eta-Mn3N2, (001)-plane biaxial strain: +1.5% by hybrid DFT (HSE06) -> volume 11.6 Å^3/atom
Nb2MoCo (P4/mmm) by DFT (r2SCAN) -> unit-cell parameter a 3.196 angstrom, cell parameter along the c axis 6.152 angstrom, theoretical density 9.005 g/cm^3, average nearest-neighbour interatomic distance 2.726 angstrom, minimum distance from Mo to its nearest neighbors 2.748 angstrom, first-shell Mo bond distance (max.) 3.196 angstrom
LaInO3 (P63/mmc), -2% [11-20] uniaxial strain by DFT (LDA) -> E_strain 2.796 meV per atom, uniaxial stress σ (positive in tension) -2.874 GPa
NbTiSiGe3 (C2) by hybrid DFT (HSE06) -> N(E) within ~0.2 eV of E_F 0.250 states/eV per atom